| Formula | Symmetry | experiment | Method | Result |
|---|---|---|---|---|
| VMo7 | P4/mmm | - | DFT (r2SCAN) | calculated density 9.78 g/cm3; formation energy with respect to competing phases 1 meV atom⁻¹; cohesive energy 5.55 eV per atom; total DOS at the Fermi energy 0.48 per eV per atom |
| AgZr2Mg | #99 | - | DFT (r2SCAN) | calculated density 6.15 g/cm3; formation energy with respect to competing phases 8 meV atom⁻¹; cohesive energy 4.09 eV per atom; total DOS at the Fermi energy 0.54 per eV per atom |
| Bi2Te3 | #12 | Bi2Te3 (R-3m): cohesive energy = 2.34 eV per atom (heats of formation); Bi2Te3 (hexagonal, R-3m): density = 7.74 g/cm³ (298 K) | r²SCAN+rVV10 | calculated density 7.64 g/cm3; formation energy with respect to competing phases 68 meV atom⁻¹; cohesive energy 2.70 eV per atom |
| InHf2N | #194 | - | DFT (r2SCAN) | calculated density 12.07 g/cm3; formation energy with respect to competing phases -27 meV atom⁻¹; cohesive energy 6.17 eV per atom; total DOS at the Fermi energy 0.36 per eV per atom |